Computed values

Formula & Symmetry & Case & Method & Remark & Result \\
\hline
o-ZrO₂ (Pca2₁, polar) & - & (101) thin film, -1% biaxial misfit strain, collective polarization reversal with O²⁻ moving across the cation layers, via space group Pbcm & DFT-LDA & the same calculation in r2SCAN+rVV10 missed its lab check; real films switch at far lower fields & forward intrinsic coercive field (maximum-slope estimate from the switching path) 13.8 MV/cm; backward-switching intrinsic Ec, from the steepest gradient of the energy–polarization path 13.8 MV/cm \\
TaN & P-6m2 & free-standing 3.03 nm thick (0001) film, 21 atomic layers, both faces Ta-terminated, 300 K, current along [11-20] & PBEsol + non-self-consistent spin-orbit coupling on rescaled r2SCAN geometries & not checked against measurements; functionals differ widely on its moments & ballistic conductance normalised to width 8.68 G₀/nm; area-normalized ballistic conductance 0.223 ×10¹⁵ S/m²; ballistic conductance per unit area relative to bulk 11.7; bulk-normalized conductivity (CRTA, same τ as bulk) 11.3 \\
product complex of the gas-phase protolysis MoO2(acac)2 + HCl → MoO2(acac)Cl + Hacac & - & singlet; Hacac: acetylacetone (enol), acac: acetylacetonate & PBE0-D3(BJ)//ωB97X-D3(BJ) & not checked against measurements & enthalpy relative to the separated reactants at 298 K -52.2 kJ mol⁻¹ \\
hexagonal MoP & No. 187 & isolated [101̄0] wire in vacuum, 1.66 nm in diameter,, 84 atoms/cell, cell formula Mo₄₂P₄₂ & r2SCAN meta-GGA & magnetic here, unlike the bulk, perhaps spuriously; functionals differ widely on its moments & DOS at EF 0.631 states/(eV atom) \\
first transition state in the aqueous cleavage of the Ga-O bond of Ga(OH)2(H2O)-OSi(OH)3 (a cluster model of a silicate of Ga) by H2O2 (keeping its O-O bond) & - & 3 further explicit waters, etchant at 1 mol/L, a path on which the metal first binds the new group; at this point: Ga-O forms & ωB97M-V/SMD//B3LYP-D4 & - & Wiberg bond order between the central Ga and the leaving O 0.58; central Ga atomic charge (IAO) 1.36 e; IAO-derived partial atomic charge on the O being displaced -1.00 e; WBI of the forming Ga–O bond 0.10 \\
gaseous WO2H(OiPr) & - & name: hydrido(isopropoxo)dioxotungsten & G0W0@ωB97X-D3(BJ)//ωB97X-D3(BJ) & not checked against measurements & ionization energy of occupied level 7, counted from the highest, degenerate levels grouped 13.3 eV; ionization energy of occupied level 8, counted from the highest, degenerate levels grouped 13.5 eV; ionization energy of occupied level 9, counted from the highest, degenerate levels grouped 13.8 eV; ionization energy of occupied level 10, counted from the highest, degenerate levels grouped 14.3 eV; ionization energy of occupied level 11, counted from the highest, degenerate levels grouped 14.3 eV; ionization energy of occupied level 12, counted from the highest, degenerate levels grouped 14.7 eV \\
tetragonal (P42/nmc) ZrO2 with Mg on 3.12% of the cation sites and Mo on 3.12% of the cation sites & - & stress-free, one quasi-random Zr30MgMoO64 cell & HSE06 on r2SCAN+rVV10 geometries & the same calculation in r2SCAN+rVV10 missed its lab check & energy referenced to the polar Pca21 structure 9.5 meV per formula unit \\
quartz (SiO₂) & No. 154 & defect pair of a substitutional F impurity at the O site and a substitutional S impurity at the O site, total spin moment of 1 μB in the 0 charge state and 0 μB in the -1 charge state, with a metastable structure in the 0 charge state & r2SCAN + one-dimensional multiphonon theory with HSE06 coupling & it has rearranged away from the named sites; one charge is never the lowest (negative U); one vibration describes it poorly; such values missed their lab check badly, and real capture can be far faster & σn(T = 300 K) for direct multiphonon capture of an electron at a defect of charge 0 3.8e-14 cm² \\
Si(100)-(2×1), with one NH2 and one H on each dimer, and every NH2 on the same side of the row & - & band of the rock of NH2 bonded to Si (3 modes per cell) at the reacting site before the step N-H* + SiMe3(NMe2) → N-SiMe3* + HNMe2, 1.2 nm² cell & rev-vdW-DF2 & not checked against measurements & IIR per cell (E ⊥ surface) 0.2 km/mol \\
non-crystalline In-Ga oxide of metal composition In:Ga = 1:5 & - & In atom (neighbours O at 2.09, 2.10, 2.11 and 2.54 Å; nearest metal Ga at 3.17 Å; 1.84 Å from the defect) with the most spin in its sphere at an O vacancy with one H 3.9 Å away (charge 0; as H on metal; the missing O was bonded to 1 In and 2 Ga; the metals nearest to the vacant site are Ga at 1.8 Å, In at 1.8 Å, Ga at 2.3 Å, In at 3.3 Å and Ga at 3.5 Å) & HSE06 on r2SCAN geometries & not checked against measurements; a learned potential made the glass; this method's Ga and In couplings were 30 to 70% too small in two measured radicals; the isotropic part lacks core polarization; this form is never the stable one in HSE06 & ¹¹⁵In Fermi contact hyperfine coupling 2849 MHz; smallest-magnitude eigenvalue of the In-115 hyperfine matrix 2772 MHz; intermediate-magnitude principal value of the ¹¹⁵In hyperfine tensor 2774 MHz; principal hyperfine parameter Aii of ¹¹⁵In (largest in magnitude) 3002 MHz \\
single interstitial Nb atom in a-Ta₄₀W₃₅Si₂₅ & - & largest-void insertion with ionic relaxation, mean of the per-site values & r2SCAN meta-GGA & a learned potential made the glass & Bader charge of Nb at rest 0.51 e; V_Bader(Nb) at the energy minimum 15.5 Å³; magnetic moment of Nb at rest 0 μ_B; nearest-neighbor distance of Nb in the relaxed structure 2.50 Å \\
bilayer of MoSSe (Se-Mo-S from the bottom) over MoSSe (S-Mo-Se from the bottom) at the stacking midway between AbA BcB and AbA CaC & - & compressive normal stress of 4 GPa across the layers, letters run bottom to top, capital letters denote anions & HSE06-D3(BJ) on r2SCAN+rVV10 geometries & not checked against measurements; sensitive to the layer spacing, which this method didn't relax & enthalpy relative to AbA BcB stacking 52.63 meV per unit cell \\
substitutional Ru at the Al site of the Σ5 (210)[001] symmetric tilt grain boundary in CsCl-type NiAl & - & solute on the Al site 1.9 Å away from the interface plane, boundary area of 0.73 nm² per solute atom & r2SCAN meta-GGA & not checked against measurements & E_seg vs. substitutional solute in bulk NiAl (E_seg < 0: segregation favored) -0.90 eV \\
cubic HfC & No. 225 & Ge diffusion via vacancies, replacing hafnium, with a hafnium-site vacancy as its partner & r2SCAN meta-GGA & this method missed its lab check & activation energy of diffusion at a fixed vacancy concentration 3.02 eV \\
non-crystalline In-Ga oxide of metal composition In:Ga = 3:1 & - & hydroxyl's O at an O vacancy holding two H (charge +2) & LAK ΔSCF on r2SCAN geometries & a learned potential made the glass; some sites include a lasting rearrangement of the glass & O 1s XPS BE shift variability between sites (1 SD, n = 8) 0.47 eV \\
Ag(CH₂N₅)(OH)⁻ (aq) & - & linear, singlet, ligand bound by 1 ring N; ligand, in any protonation state: 5-aminotetrazolate & ωB97M-V/SMD//B3LYP-D4 with no outer waters & - & Ag–N(ring) Wiberg bond index 0.30; WBI of the Ag–O(hydroxide) bond 0.31 \\
non-crystalline In-Ga oxide of metal composition In:Ga = 1:1 & - & O atom (bonded to 1 In and 2 Ga; 3.07 Å from the defect) (the higher in coupling of 2 such) at interstitial H (charge -1; as H on metal; nearest metals Ga at 1.5 Å, In at 2.3 Å, Ga at 3.2 Å, In at 3.3 Å and Ga at 3.3 Å) & r2SCAN meta-GGA & such values missed their lab check; a learned potential made the glass; usually not the lowest form at this charge & C_Q(¹⁷O) 5.11 MHz; EFG tensor asymmetry 0.44 \\
Ge–Ge bond-breaking reaction of NH₄⁺/HF₂⁻ with GeH(GeH₃)₂-GeH₃, a cluster model for germanium, in water & - & adduct-free direct pathway, 1 M etchant as a preformed complex, 3 added explicit waters & B3LYP-D4/C-PCM & this method missed its lab check; rough, as its top isn't a saddle; ωB97M-V's barriers for Ge and SiGe are far above those from measured etch rates & free energy rise between the two structures that determine the ωB97M-V barrier (25 °C) 169.0 kJ mol⁻¹ \\
w-Al₀.₆₇Sc₀.₃₃N(0001) capacitor (Mo(110) electrodes, shorted, V = 0) & - & 8 cation planes thick, ordered alloy with zigzag chains of the rarer cation, bcc Mo strained to fit the film, abrupt single-domain model, with Nb in place of the metal of the electrode's first plane at its top interface, polarized away from the top interface, at the interface that the polarization points toward & r2SCAN+rVV10 & not checked against measurements & interfacial Sc–Mo contact density (Sc in the film, Mo in the electrode) 15.7 per nm²; shortest Sc(film)–Mo(electrode) distance 2.76 Å; avg. contact length, film Sc to electrode Mo 3.41 Å; interfacial Al–Mo contact density (Al in the film, Mo in the electrode) 19.3 per nm²; shortest Al(film)–Mo(electrode) distance 2.76 Å; avg. contact length, film Al to electrode Mo 2.99 Å \\
Si₃N₄ on polar-face Al₀.₂₅Ga₀.₇₅N & - & Si atom (bonded to 1 H at 1.51 Å and 3 N at 1.68 to 1.78 Å; 2.3 Å from the defect's centre; 2.1 Å into the amorphous Si3N4 from the interface at the metal face (0001) of Al0.25Ga0.75N) at interstitial H (charge +1; 1.8 Å into the amorphous Si3N4 from the interface at the metal face (0001) of Al0.25Ga0.75N) in a stack & HSE06 ΔSCF & atoms' shifts narrowly missed their lab check; one small model of the interface; includes a wider rearrangement of the stack; a bond of the stack has broken; the frozen core made Si's shifts 12% too large in test molecules & silicon 2p binding energy minus its average over the interior of the amorphous Si₃N₄ lacking the defect -0.81 eV \\
SiH₂I₂ adsorbate on a tetragonal WSi₂(112) slab with Si termination and a pre-existing Cl adlayer of 8.0 atoms nm⁻² & - & in-plane cell area 1.24 nm² & rev-vdW-DF2 & the surface itself rearranges; the layer rearranges into a lower form than its reference; the layer has a lower arrangement that the search missed; may include a further rebuilding of the surface & length of the longest I-Si bond within the adsorbed species 2.46 Å; intra-adsorbate Si–H bond length 1.49 Å \\
amorphous InGaZnO₄ with 6.9 OH/nm² & - & band of the O-H stretch of weakly hydrogen-bonded OH bonded to Ga (one mode per cell) at the reacting site before the step O-H* + SiMe3(NMe2) → O-SiMe3* + HNMe2, in-plane cell area of 1.2 nm² & r2SCAN+rVV10 & not checked against measurements; one small patch, and a learned potential made the glass & IIR per cell (E ⊥ surface) 1.0 km/mol \\
β-Si3N4 & P63/m & Al on Si's site, neutral, 1 unpaired electron & HSE06 hybrid DFT & its small supercell probably lowers the symmetry & distance between Al and its 3 nearest N neighbours 1.81 Å; Al–N stretching force constant for the 3 nearest N neighbors 14.4 eV/Å²; d(Al–N) for the 4th nearest N atom 1.90 Å; Al–N stretching force constant for the 4th nearest N atom 9.6 eV/Å² \\
isolated Mg atom dissolved in a-SiOₓ of composition x = 1.75 & - & averaged over cells with only the lowest-energy site of each counted & r2SCAN+rVV10 on r2SCAN geometries & not checked against measurements; the glass is a bond-switching model & (0/2+) defect level above the top of the valence band 2.17 eV \\